Calculated properties

HgCd2O3 [R-3m], Hg on Cd's site, in equilibrium with the phases into which the crystal would decompose / r2SCAN with HSE06 band edges / defect formation energy at the valence band maximum (q = +1) 0.23 eV
Na3Sc(BO3)2 [P21/c], at 300 K / r2SCAN / median mean free path (MFP) of heat-conducting phonons 3.3 nm / thermal-conductivity-weighted median phonon lifetime 1.0 ps
Co1 Ni1 Ti2 [P4/mmm, tetragonal] / r2SCAN+SOC / magnetocrystalline anisotropy energy per unit volume -0.085 MJ/m³ / magnetic anisotropy ΔE -0.028 meV per magnetic atom
Ac2 Np1 Te6 Tl3 [C2/m, monoclinic] / r2SCAN+rVV10 / calculated smallest valence-to-conduction band separation at the same k-point 1.45 eV